Calculated properties

| formula | system | theory | lattice constant a [Å] | mean distance from the doped site to its 4 nearest neighbours [Å] | change in volume per atom [%] |
|---|---|---|---|---|---|
| zinc-blende ZnO | Br<sub>O</sub> center, substituted fraction x = 1/16 | r²SCAN | 4.640 | 2.496 | 5.203 |